Computed values

| crystal | symmetry | theory | result |
|---|---|---|---|
| CoGa4Sm | Cmcm, No. 63 | DFT-r2SCAN | electrons per atom (filled shells, Sm 5d) 2.4; band centre from the Fermi level (filled shells, Sm 5d) -2.69 eV; electrons per atom (filled shells, Co 3d) 8.0; band centre from the Fermi level (filled shells, Co 3d) -1.55 eV; electrons per atom (filled shells, Ga 4s) 1.1; band centre from the Fermi level (filled shells, Ga 4s) -6.42 eV |
| PdPtTiZn | F-43m, No. 216 | DFT-r2SCAN | electrons per atom (filled shells, Zn 3d) 10; band centre from the Fermi level (filled shells, Zn 3d) -7.52 eV |
| C15H12N2O | P21 | r²SCAN+rVV10 | electrons per atom (filled shells, N 2p) 3.4; band centre from the valence band top (filled shells, N 2p) -4.49 eV |
| PuAsOSe2 | Pccm | DFT-r2SCAN | electrons per atom (filled shells, As 4p) 2.5; band centre from the Fermi level (filled shells, As 4p) -4.06 eV; electrons per atom (filled shells, O 2p) 4.7; band centre from the Fermi level (filled shells, O 2p) -4.78 eV; electrons per atom (filled shells, Se 4p) 4.3; band centre from the Fermi level (filled shells, Se 4p) -3.23 eV |
| Ir2Pt2Rh | C2/m, No. 12 | DFT-r2SCAN | electrons per atom (filled shells, Rh 4d) 8.2; band centre from the Fermi level (filled shells, Rh 4d) -3.08 eV; electrons per atom (filled shells, Ir 5d) 7.8; band centre from the Fermi level (filled shells, Ir 5d) -3.61 eV; electrons per atom (filled shells, Pt 5d) 8.8; band centre from the Fermi level (filled shells, Pt 5d) -4.09 eV |
| C40H24CuN6O6 | P-1, No. 2 | r²SCAN+rVV10 | electrons per atom (filled shells, N 2p) 2.9; band centre from the valence band top (filled shells, N 2p) -5.86 eV; electrons per atom (filled shells, H 1s) 0.7; band centre from the valence band top (filled shells, H 1s) -6.37 eV; electrons per atom (filled shells, Cu 3d) 9.3; band centre from the valence band top (filled shells, Cu 3d) -2.30 eV |
| La5Sn4 | C2/m, No. 12 | DFT-r2SCAN | electrons per atom (filled shells, Sn 5p) 2.8; band centre from the Fermi level (filled shells, Sn 5p) -1.91 eV |
| PtScZn4 | Pmma, No. 51 | DFT-r2SCAN | electrons per atom (filled shells, Sc 3d) 2.1; band centre from the Fermi level (filled shells, Sc 3d) -1.88 eV; electrons per atom (filled shells, Pt 5d) 9.3; band centre from the Fermi level (filled shells, Pt 5d) -3.81 eV; electrons per atom (filled shells, Zn 3d) 10; band centre from the Fermi level (filled shells, Zn 3d) -7.45 eV |